Compound & Space group & System & Method & Remark & Result & experimental value \\
\hline
Ag4NiRh & Pmmm, no. 47 & with the lattice vectors of RhPdAg4 & N12 & - & density of states N(E) averaged over approximately E_F ± 0.2 eV 0.798 states/eV per atom; highest spin moment of any atom 0.516 Bohr magnetons & - \\
Si4C3Ge & P-43m, no. 215 & at 4 GPa & WC & - & density of states N(E) averaged over approximately E_F ± 0.2 eV 0.150 states/eV per atom & - \\
GaIrCa2N & P4/mmm, no. 123 & - & vdW-DF3-opt1 & - & density of states N(E) averaged over approximately E_F ± 0.2 eV 0.497 states/eV per atom & - \\
AgAu2Y3 & P4/mmm, no. 123 & - & LDA & - & density of states N(E) averaged over approximately E_F ± 0.2 eV 0.593 states/eV per atom & - \\
TaZr2N3 & Immm, no. 71 & - & LDA & - & density of states N(E) averaged over approximately E_F ± 0.2 eV 0.353 states/eV per atom & - \\
Pd2AgSn & Fm-3m & - & r2SCAN & - & density of states N(E) averaged over approximately E_F ± 0.2 eV 0.362 states/eV per atom; mean Fermi velocity ⟨v_F⟩ 9.983 10⁵ m/s & - \\
Al3Cu2Rh & Cmmm, no. 65 & - & HSE06 & - & density of states N(E) averaged over approximately E_F ± 0.2 eV 0.183 states/eV per atom & - \\
InHf2B2 & Cmmm, no. 65 & - & r2SCAN & - & density of states N(E) averaged over approximately E_F ± 0.2 eV 0.297 states/eV per atom; ħω_p (directional average) 4.428 eV; directionally averaged resistivity–mean free path product 16.29 10⁻¹⁶ Ω m² & - \\
NbRu3RhAl3 & Amm2 & - & BLYP & - & density of states N(E) averaged over approximately E_F ± 0.2 eV 0.336 states/eV per atom & - \\
AgNaK2F6 & Fm-3m, no. 225 & - & PBEsol & doubtful: a missing or small moment may come from starting with too little spin, or none & density of states N(E) averaged over approximately E_F ± 0.2 eV 0.895 states/eV per atom & - \\
AuCu4Sn & F-43m & - & MVS & - & density of states N(E) averaged over approximately E_F ± 0.2 eV 0.342 states/eV per atom & - \\
L12 FePd3 & Pm-3m & +3% biaxial strain in the (110) plane & PBEsol & - & density of states N(E) averaged over approximately E_F ± 0.2 eV 0.915 states/eV per atom; mean Fermi velocity ⟨v_F⟩ 2.911 10⁵ m/s; spin polarization near E_F -49.23 %; highest spin moment of any atom 3.359 Bohr magnetons; elastic strain energy 26.39 meV per atom; average in-plane normal stress (+ tensile, − compressive) 9.643 GPa & unstrained FePd3 (Cu3Au type, Pm-3m): ordered moment = 2.86 μB (for Fe) \\
CuNi2PdSc4 & R-3m, no. 166 & shear strain of +4.5% between the [0001] and [1-100] directions & rev-vdW-DF2 & - & density of states N(E) averaged over approximately E_F ± 0.2 eV 0.700 states/eV per atom & - \\
YHf2N3 & P-3m1 & - & r2SCAN & - & density of states N(E) averaged over approximately E_F ± 0.2 eV 0.239 states/eV per atom & - \\
MoNbN & P4/nmm, no. 129 & (001) plane strained biaxially by +1% & BLYP & - & density of states N(E) averaged over approximately E_F ± 0.2 eV 0.363 states/eV per atom; elastic strain energy 4.682 meV per atom; average in-plane normal stress (+ tensile, − compressive) 5.264 GPa & - \\
Sn2AuNi5 & Amm2, no. 38 & - & r2SCAN & - & density of states N(E) averaged over approximately E_F ± 0.2 eV 0.576 states/eV per atom & - \\